Calculated properties

Crystal  Case  Functional  Remark  log10[uptake rate on W(110) / uptake rate on Si3N4] at 150 °C  log10[uptake rate on W(110) / uptake rate on Si3N4] at 250 °C  log10[uptake rate on W(110) / uptake rate on Si3N4] at 350 °C
bare W(110) against amorphous Si3N4 having 4.3 NH2 and 4.3 NH sites per nm²  initial uptake of dimethylbis(methylcyclopentadienyl)hafnium after the inhibitor aniline (100 Pa; a layer with a one-molecule gap in each cell wherever it stays), at 10 Pa precursor  transition-state theory on rev-vdW-DF2//r2SCAN+rVV10 (no better than guessing on published processes)  this method missed its lab check on sticking probabilities; first steps on ideal surfaces, not a film's selectivity; one patch of a glass that a learned potential made; the slab has a lower form; this approach missed its lab check on selectivity; uptake on W(110) may be too high  10.5  9.8  9.4